| Crystal | Space group | Functional | Remark | Formation energy [eV/atom] |
|---|---|---|---|---|
| Zr6FeTe2 | P-62m | PBEsol | - | -0.6 |
| ordered Zr$_{0.5}$Ti$_{0.5}$Ge | Pmn2$_1$, #31 | PBE | - | -0.7 |
| La3Ge7 | Cmmm | r2SCAN+rVV10 | doubtful: it includes the strain energy of another functional's geometry | -0.6 |
| Mn3ZnN | Pm-3m | PBE | doubtful: it includes the strain energy of another functional's geometry | -0.2 |
| HfZr$_2$SiO$_8$ | Pmm2, #25 | SevenNet-0 (machine-learned potential) | - | -2.9 |
| Cu$_2$GaInO$_4$ | P$\bar{3}$m1, #164 | LDA | doubtful: it includes the strain energy of another functional's geometry | -1.4 |
| CaPbTi$_2$O$_6$ | I$\bar{4}$2m, #121 | PBEsol | doubtful: it includes the strain energy of another functional's geometry | -2.8 |
| Mg4SSe2Te | Cm | PBEsol | - | -1.1 |
| Ta2NbP3 | P3m1 | LAK | doubtful: it includes the strain energy of another functional's geometry | -0.2 |
| Ta$_3$RuS$_7$Se | P3m1, #156 | PBE+D3(BJ) | - | -0.9 |
| Pd4GeSi | Pmmn | PBE | - | -0.4 |
| LiOsSi$_2$O$_6$ | Fm$\bar{3}$m, #225 | PBEsol | - | -0.8 |
| Ga4N3As | P3m1 | LDA | - | -0.4 |
| CdFeO$_2$ | P4/mmm, #123 | LDA | doubtful: it includes the strain energy of another functional's geometry | -1.1 |
| Hg4SSeTe2 | P2/m | PBE | - | 0.0 |
| SnSi7Ge8 | Pm | PBEsol | - | 0.0 |